| Crystal | Space group | Theory | Remark | Energy of mixing from Sr3ZnTa2O9 and Sr3ZnNb2O9 in the P-3m1 structure [meV/atom] |
|---|---|---|---|---|
| trigonal Sr3ZnTaNbO9 | P3m1 | LDA | doubtful: it includes the strain energy of another functional's geometry | -0.323 |